Simulation summary

According to r2SCAN, CsGdO12P4 [P21/c] has an a-axis hole mass m_h,a of 12 m₀. At the r2SCAN level, MoO6Sr2Zn [I4/m] shows a m* of holes parallel to the (001) plane of 0.91 m₀ and a hole effective mass along the c axis of 1.6 m₀. At the r²SCAN+U level, CrNb2O6 [C2/m] shows a hole effective mass along the b axis of 13 m₀ and an a-axis hole mass m_h,a of 30 m₀. At the r²SCAN+rVV10 level, CsGdCdTe3 [Cmcm] shows an a-axis hole mass m_h,a of 0.24 m₀, a hole effective mass along the c axis of 1.3 m₀ and a hole effective mass along the b axis of 2.3 m₀. At the r2SCAN level, GeN4SiZn2 [P21] shows a hole mass 26° off the bc-plane normal of 1.1 m₀, a hole effective mass along the b axis of 2.3 m₀ and an effective hole mass along a direction tilted 26° from the c axis of 3.6 m₀. At the r2SCAN level, O6SnSrW [P-31c] shows a m* of holes parallel to the (001) plane of 7.3 m₀ and a hole effective mass along the c axis of 5.4 m₀. According to r2SCAN, N6PuTh3 [P-1] has a hole effective mass at 16° from [11−1] of 5.1 m₀, a hole effective mass at 23° from [101] of 9.1 m₀ and a hole effective mass at 12° from [1−10] of 22 m₀. According to r²SCAN+rVV10, C26H28N6 [P-1] has an effective hole mass along a direction tilted 7° from the c axis of 9.7 m₀ and a hole effective mass at 8° from the a axis of 22 m₀. According to r²SCAN+U, CaCrO3 [P-1] has a hole effective mass at 18° from [1−10] of 2.3 m₀, a hole effective mass at 17 degrees from the direction perpendicular to the ab plane of 2.8 m₀ and a hole effective mass at 7° from [110] of 13 m₀. According to r2SCAN, NaNiPaSe3 [Cmcm] has an a-axis hole mass m_h,a of 0.97 m₀ and a hole effective mass along the c axis of 12 m₀. According to r²SCAN+rVV10, C4H16Cl4CuN6 [C2/c] has an effective hole mass along a direction tilted 3° from the c axis of 3.3 m₀, a hole mass 3° off the bc-plane normal of 20 m₀ and a hole effective mass along the b axis of 29 m₀. According to r2SCAN, Be2F6KLi [C2/c] has a hole effective mass at 12 degrees from the direction perpendicular to the ab plane of 4.8 m₀, a hole effective mass along the b axis of 15 m₀ and a hole effective mass at 12° from the a axis of 28 m₀. According to r²SCAN+rVV10, Rb2CaH2Cl2 [I4/mmm] has a m* of holes parallel to the (001) plane of 5.9 m₀ and a hole effective mass along the c axis of 16 m₀. At the r2SCAN level, CaO3Si [P21/m] shows a hole effective mass along the b axis of 2.8 m₀ and an a-axis hole mass m_h,a of 4.8 m₀. At the r²SCAN+rVV10 level, GeRb4Se6Sn [P1] shows a hole effective mass at 9° from the a axis of 1.4 m₀, a hole effective mass at 12° from [01−1] of 6.0 m₀ and a hole effective mass at 17° from [1−1−1] of 27 m₀. At the r2SCAN level, Rb2(NH3)2C2 [C2/m] shows a hole effective mass along the b axis of 5.2 m₀. At the r2SCAN level, beta-MgO4S shows a hole effective mass along the b axis of 3.1 m₀ and an a-axis hole mass m_h,a of 36 m₀. According to r²SCAN+rVV10, C16H15AgClN3 [P-1] has a hole effective mass at 6° from the a axis of 15 m₀ and a hole effective mass at 7 degrees from the direction perpendicular to the ab plane of 33 m₀. According to r²SCAN+U, F6InMoZn [P312] has a m* of holes parallel to the (001) plane of 2.4 m₀ and a hole effective mass along the c axis of 2.3 m₀. According to r2SCAN, BiIO6Pb [P312] has a m* of holes parallel to the (001) plane of 5.1 m₀ and a hole effective mass along the c axis of 2.5 m₀. According to r²SCAN+rVV10, C8H16Cl2CuHg2N8 [P-1] has a hole effective mass along [1−10] of 5.2 m₀. According to r²SCAN+rVV10, Br4Cs3I3Pb2 [Immm] has a hole effective mass along the b axis of 0.19 m₀ and an a-axis hole mass m_h,a of 0.23 m₀. According to r2SCAN, CuKNaO7P2 [P21/c] has an a-axis hole mass m_h,a of 27 m₀. According to r²SCAN+rVV10, BaLaCuTe3 [Pnma] has a hole effective mass along the b axis of 0.62 m₀, a hole effective mass along the c axis of 0.95 m₀ and an a-axis hole mass m_h,a of 1.2 m₀. At the r2SCAN level, BeKSe3V [Cmcm] shows an a-axis hole mass m_h,a of 0.45 m₀, a hole effective mass along the c axis of 2.4 m₀ and a hole effective mass along the b axis of 7.7 m₀. At the r²SCAN+rVV10 level, AgGaSe4Si [I-4] shows a m* of holes parallel to the (001) plane of 1.6 m₀ and a hole effective mass along the c axis of 1.8 m₀. According to r2SCAN, InMgS4V [Imma] has an a-axis hole mass m_h,a of 1.7 m₀, a hole effective mass along the b axis of 3.7 m₀ and a hole effective mass along the c axis of 5.6 m₀. According to r2SCAN, B2BaGeO6 [R-3] has a m* of holes parallel to the (001) plane of 3.2 m₀ and a hole effective mass along the c axis of 5.6 m₀. At the r2SCAN level, CaO6Ra3Sn2 [P-3m1] shows a m* of holes parallel to the (001) plane of 0.73 m₀ and a hole effective mass along the c axis of 2.9 m₀. At the r²SCAN+U level, CrO6SnTa [P-31c] shows a m* of holes parallel to the (001) plane of 7.3 m₀ and a hole effective mass along the c axis of 3.8 m₀. At the r²SCAN+rVV10 level, C16H12N2S3 [P-1] shows a hole effective mass at 8° from [1−10] of 4.8 m₀ and a hole effective mass at 21° from [110] of 11 m₀. At the r²SCAN+U level, Ni5O8 [Imm2] shows a hole effective mass along the c axis of 1.7 m₀, a hole effective mass along the b axis of 2.1 m₀ and an a-axis hole mass m_h,a of 2.3 m₀.